Computed values

Calculations on Cd3Hg2SeTe4 [Cm, no. 8] with B1WC yield a calculated E_gap of 0.46 eV.
With DFT (PBEsol), we obtain for In6ReSe7 [R3, no. 146] (near configuration) a calculated E_LUMO − E_HOMO of 0.161 eV.